- sodium adatom on zinc (0001): r2SCAN+rVV10 shortest adatom–Zn bond length at the global-minimum site 2.91 Å, adatom z coordinate at its ground-state site, with the clean surface's topmost atom at z = 0 2.33 Å, Bader charge at the lowest-energy site 0.85 e, absolute Hirshfeld spin moment of the adatom at its most stable site 0.00 Bohr magnetons